Compound	Symmetry	Theory	3p-projected electron count per Cl site in the occupied bands	Centre of gravity of the occupied Cl 3p states with respect to the top of the valence band [eV]
C12H18Cl4N2	P-1	r2SCAN+rVV10	5.2	-2.85